tetragonal Sr₂CoO₂I₂ (I4/mmm), temperature: 300 by Boltzmann equation in r2SCAN+U+rVV10 → mean width of the phonons, as a share of their frequency, in r2SCAN+U with dispersion forces at 300 K 3.3 %, share of the lattice thermal conductivity that is tunnelling between modes at 300 K by the Boltzmann equation in r2SCAN+U 4.23 %